K15Sc7Ir8O30 (space group C2/m), (201) surface plane by DFT-r2SCAN (remark: may be polar) => surface energy per unit area 1.07 J/m^2
ZrMnAl (space group Imma), (121) surface plane by DFT-r2SCAN => surface energy per unit area 1.83 J/m^2
Ni7IrAs7TeSe8 (space group P1), (011) surface plane, no spin by DFT-r2SCAN => surface energy per unit area 0.50 J/m^2
NaMoO3 (space group Cmcm), (010) surface plane by DFT-r2SCAN => surface energy per unit area 0.41 J/m^2
Pd21PtGe8Te6 (space group Cm), (001) surface plane by DFT-r2SCAN => surface energy per unit area 0.38 J/m^2
K2NbO3Cl (space group I4mm), (001) surface by DFT-r2SCAN (remark: may be polar) => surface energy per unit area 0.47 J/m^2
NaLi6Pb8Cl24 (space group P-1), (11-1) surface plane by DFT-r2SCAN (remark: perhaps lowered by a distortion) => surface energy per unit area 0.23 J/m^2
Y2Rh2Si (space group C2/c), (101) surface plane by DFT-r2SCAN => surface energy per unit area 1.35 J/m^2